r2SCAN run on amorphous In-Zn oxide (In:Zn = 2:1), In atom (bonded to 6 O; 3.69 Å from the defect) at interstitial H (charge -1; as H on metal; nearest metals Zn at 1.9 Å, In at 2.0 Å, Zn at 2.1 Å, Zn at 2.8 Å and In at 3.3 Å) (remark: such values missed their lab check, which had only other elements; a learned potential made the glass; usually not the lowest form at this charge) finished: ¹¹⁵In NQCC (C_Q) = -159 MHz, η_Q = 0.63
HSE06 on r2SCAN geometries run on amorphous In-Zn oxide (In:Zn = 5:1), In atom (bonded to 5 O; to 4 O without the defect; 2.58 Å from the defect) at interstitial H (charge -1; as a hydroxyl; nearest metals Zn at 2.5 Å, In at 2.6 Å, In at 2.9 Å, In at 2.9 Å and In at 3.0 Å) (remark: such values missed their lab check, which had only other elements; a learned potential made the glass; it may ionize in a larger cell; metals trap two of the electrons, and in HSE06 such forms are almost never as stable as charge +1) finished: ¹¹⁵In NQCC (C_Q) = 85 MHz
HSE06 on r2SCAN geometries run on amorphous ternary oxide containing indium and gallium in a mole ratio of 2 to 1, In atom (bonded to 6 O; 3.88 Å from the defect) at an O vacancy (charge 0; the missing O was bonded to 1 In and 2 Ga; nearest metals Ga at 1.5 Å, In at 2.1 Å, Ga at 2.1 Å, In at 3.0 Å and In at 3.5 Å) (remark: such values missed their lab check, which had only other elements; a learned potential made the glass) finished: ¹¹⁵In NQCC (C_Q) = -88 MHz